Simulation summary

| Crystal | Symmetry | Method | Remark | Enthalpy of formation [eV atom⁻¹] |
|---|---|---|---|---|
| RbLiTeCl6 | #149 | optB88-vdW | doubtful: it includes the strain energy of another functional's geometry | -1.38 |
| SrCdNi6O8 | #200 | DFT-HSE06 | doubtful: it includes the strain energy of another functional's geometry | -1.32 |
| TiGe2 | #180 | DFT-r2SCAN | - | -0.39 |
| Cu2SiSe4 | I-42m | WC | doubtful: it includes the strain energy of another functional's geometry | -0.14 |
| Ti5CuAl4 | #123 | DFT (LDA) | doubtful: it includes the strain energy of another functional's geometry | -0.36 |
| Sc3PdGa2 | P4/mmm | DFT-PBEsol | - | -0.74 |
| Cd2ZrO4 | #95 | DFT-PBEsol | - | -2.09 |
| HfZrN | #156 | DFT-HSE06 | doubtful: it includes the strain energy of another functional's geometry | -1.30 |
| CuAsSe | #62 | optB88-vdW | doubtful: it includes the strain energy of another functional's geometry | -0.03 |
| Ag5AuCu10 | Immm | PET-MAD-S 1.6 (machine-learned potential) | - | 0.09 |
| RbK4CuSb2 | #166 | DFT-r2SCAN | - | -0.49 |
| LuAlH6 | Fm-3m | r2SCAN+D4 | doubtful: it includes the strain energy of another functional's geometry | -0.18 |
| LaCo2Ga5 | Immm | DFT-PBEsol | - | -0.49 |
| Sc4Sb2PS | #65 | DFT-HSE06 | - | -1.41 |
| ordered HfZr0.5Ti0.5N | #38 | DFT-r2SCAN | - | -1.36 |
| TaMo10 | #12 | rev-vdW-DF2 | doubtful: it includes the strain energy of another functional's geometry | -0.05 |